Calculated properties

| compound | space group | case | functional | result |
|---|---|---|---|---|
| orthorhombic CuNiCo | Imm2 | - | DFT-r2SCAN | density of states within about 0.2 eV of the Fermi level 0.928 states/eV per atom; mean Fermi velocity 3.009 10⁵ m/s; spin polarisation near the Fermi level -70.17 %; largest spin moment on one atom 1.986 μB |
| tetragonal Pt$_8$Ta | I4/mmm | ε_[100] = -1.6%, uniaxial | DFT-r2SCAN | density of states within about 0.2 eV of the Fermi level 0.832 states/eV per atom; energy relative to the unstrained cell 3.216 meV/atom; uniaxial stress, positive in tension -4.283 GPa |
| rhombohedral vanadium disulfide | R-3m | - | LDA (VWN) | density of states within about 0.2 eV of the Fermi level 0.829 states/eV per atom; mean Fermi velocity 2.626 10⁵ m/s; largest spin moment on one atom 0.028 μB |
| rhombohedral B$_5$N$_2$As$_3$ | R3m | pressurized to 3 GPa | DFT-PBEsol | density of states within about 0.2 eV of the Fermi level 0.060 states/eV per atom |